{"formula": "Nb3TiC2Sn2", "sg": "P3m1", "xc": "LDA", "E_form [eV/atom]": -0.61}
{"formula": "tetragonal BeCdGe2As4", "sg": "I-4", "xc": "MACE-MPA-0 (machine-learned potential)", "E_form [eV/atom]": -0.11}
{"formula": "orthorhombic CrAg5", "sg": "Cmmm", "xc": "TM", "remark": "doubtful: it includes the strain energy of another functional's geometry", "E_form [eV/atom]": 0.20}
{"formula": "HfZrVS6", "sg": "P312", "xc": "LDA", "remark": "doubtful: it includes the strain energy of another functional's geometry", "E_form [eV/atom]": -1.40}
{"formula": "tetragonal Re3FePdNi3", "sg": "P4mm", "xc": "PBEsol", "E_form [eV/atom]": 0.07}
{"formula": "cubic LaCu3O4", "sg": "Pm-3n", "xc": "r²SCAN+D3(BJ)-ATM", "E_form [eV/atom]": -1.59}
{"formula": "orthorhombic Hf2C", "sg": "Pnma", "xc": "PBEsol", "E_form [eV/atom]": -0.67}
{"formula": "monoclinic Y3In4Al2", "sg": "C2/m", "xc": "HSE06", "E_form [eV/atom]": -0.54}
{"formula": "monoclinic Na2LaYTe4", "sg": "P2/m", "xc": "HSE06", "E_form [eV/atom]": -1.58}
{"formula": "HAlTeO5", "sg": "C2/c", "xc": "MACE-MPA-0 (machine-learned potential)", "E_form [eV/atom]": -1.66}
{"formula": "trigonal Nb2Co8NiGa", "sg": "P3m1", "xc": "SevenNet-0 (machine-learned potential)", "E_form [eV/atom]": -0.09}
{"formula": "La4MgIn3", "sg": "R-3m", "xc": "PET-OMat-S (machine-learned potential)", "E_form [eV/atom]": -0.44}
{"formula": "HfMoCo2Si4", "sg": "Pmmm", "xc": "PBEsol", "E_form [eV/atom]": -0.39}
{"formula": "rhombohedral Hf5ZrSe3", "sg": "R3", "xc": "rVV10", "E_form [eV/atom]": -0.69}
{"formula": "Ti3Ru3GeSi2", "sg": "P-62m", "xc": "HSE06", "remark": "doubtful: it includes the strain energy of another functional's geometry", "E_form [eV/atom]": -0.88}
{"formula": "CaTe", "sg": "Pm-3m", "xc": "PBEsol", "E_form [eV/atom]": -1.46, "experimental value": "CaTe (B1, Fm-3m): formation enthalpy -263.6 kJ/mol (298.15 K)"}
{"formula": "CdPbSSe", "sg": "R3m", "xc": "HSE06", "E_form [eV/atom]": -0.54}
{"formula": "monoclinic ordered PbSnAs0.5Sb1.5", "sg": "C2/m", "xc": "LDA", "remark": "doubtful: it includes the strain energy of another functional's geometry", "E_form [eV/atom]": 0.03}
{"formula": "tetragonal PdIn2", "sg": "I4/mcm", "xc": "BLYP", "E_form [eV/atom]": -0.31}
{"formula": "orthorhombic In2C3P6", "sg": "Cmmm", "xc": "LDA", "remark": "doubtful: it includes the strain energy of another functional's geometry", "E_form [eV/atom]": 0.74}
{"formula": "tetragonal PdLi8", "sg": "I4/mmm", "xc": "MACE-MPA-0 (machine-learned potential)", "E_form [eV/atom]": -0.13}
{"formula": "tetragonal AgSn", "sg": "P4mm", "xc": "revTPSS", "E_form [eV/atom]": -0.03}
{"formula": "GeS2", "sg": "Fd-3m", "xc": "MS-PBEl", "E_form [eV/atom]": -0.13, "experimental value": "GeS2 (phase not stated): formation enthalpy -125.4 kJ/mol (298 K)"}
{"formula": "VAl8", "sg": "I4/mmm", "xc": "HSE06", "remark": "doubtful", "E_form [eV/atom]": -0.08}
{"formula": "monoclinic KAgO2", "sg": "C2/m", "xc": "PBEsol", "E_form [eV/atom]": -0.72}
{"formula": "triclinic ordered Mg1.5Zn0.5InPN4", "sg": "P1", "xc": "PET-OMat-S (machine-learned potential)", "E_form [eV/atom]": -0.64}
{"formula": "CrGeAl2", "sg": "I4/mmm", "xc": "PET-OMat-S (machine-learned potential)", "E_form [eV/atom]": 0.00}
{"formula": "orthorhombic Bi2SbS4", "sg": "Imma", "xc": "LDA", "remark": "doubtful: it relaxed to a cell whose proportions differ from the given one's by over 8%", "E_form [eV/atom]": -0.27}
{"formula": "monoclinic ordered ZrSe2.5S0.5", "sg": "Pm", "xc": "PET-OMAD-S (machine-learned potential)", "remark": "doubtful: it includes the strain energy of another functional's geometry", "E_form [eV/atom]": -1.12}
{"formula": "orthorhombic Pd5Bi", "sg": "Cmme", "xc": "vdW-DF3-opt1", "E_form [eV/atom]": -0.17}
{"formula": "rhombohedral In2Ga5P6Sb", "sg": "R3m", "xc": "PET-OMAD-S (machine-learned potential)", "E_form [eV/atom]": -0.27}
{"formula": "MgZn2Cl6", "sg": "C2/m", "xc": "rVV10", "E_form [eV/atom]": -1.55}